When KCu2(SeO4)2(OH)2 in No. 12 is calculated with HSE06, the calculated smallest direct band-gap energy E_g,dir is 1.53 eV.
When RbAcTiSe4 in P21/m is calculated with r²SCAN+rVV10, the E above hull is 2 meV per atom, the atomization energy per atom is 4.68 eV atom⁻¹, the density is 5.02 g/cm^3 and the E_form (SOC) is -1.761 eV atom⁻¹.
When Ta3SnB2 in No. 194 is calculated with r2SCAN, the average volume per atom is 14.8 Å^3/atom.
We ran r²SCAN+rVV10 shifted to the HSE06 gap on C23H14N2 in No. 4 and found that its zero-frequency electronic refractive index is 2.11, its ε_∞ is 4.43, its refractive index at 589 nm is 2.36, its birefringence Δn at long wavelengths is 0.805, its optical anisotropy Δn (589 nm) is 1.221 and its E_onset (direct absorption, α = 1/μm) is 2.62 eV.
We ran r2SCAN on LaPd3Zn2 in P6/mmm and found that its volume-specific absorption cross-section σ_abs/V of a small sphere in H₂O (400–700 nm) is 20 μm²/μm³ and its volume-specific absorption cross-section σ_abs/V of a small sphere in H₂O (700–1350 nm) is 4.3 μm²/μm³.
We ran r2SCAN on Ti4SnSiC2 in P-6m2 and found that its average Ti Bader charge is 1.52 e, its average Sn Bader charge is -0.87 e, its average Si Bader charge is -1.09 e and its average C Bader charge is -2.05 e.
We ran r2SCAN on BaGdZn3GaO7 in No. 186 and found that its μ_Gd is 6.85 Bohr magnetons.
We ran r²SCAN+rVV10 shifted to the HSE06 gap on TbTmH2Br4 in No. 187 (remark: 4f levels left out) and found that its E_onset (direct absorption, α = 1/μm) is 4.68 eV, its calculated offset of the absorption onset above the band gap is 0.09 eV, its E_onset (direct absorption, α = 10/μm) is 4.98 eV, its α_direct at λ = 589 nm is 0.00 per μm and its ideal PCE at 0.5 μm absorber thickness (direct transitions only) is 0.0 %.
We ran r2SCAN on Li8Rh4O11 in No. 1 and found that its average Li Bader charge is 0.90 e, its average Rh Bader charge is 1.35 e and its average O Bader charge is -1.15 e.
We ran r²SCAN+U+rVV10 on MnCl3 in No. 2 and found that its formation energy from the elements is -1.25 eV atom⁻¹.
We ran r²SCAN+U on Rb3AgNi2F9 in No. 12 and found that its calculated smallest direct band-gap energy E_g,dir is 0.68 eV.
We ran r²SCAN+U on Fe2TiO5 in No. 36 and found that its minimum Ti–O interatomic distance is 1.83 Å and its minimum Fe–O interatomic distance is 1.90 Å.